formula	symmetry	functional	E_form [eV/atom]
O7Tl2V2	P21/c	r2SCAN+U	-1.9
Ta3C2	R-3	r²SCAN	-0.6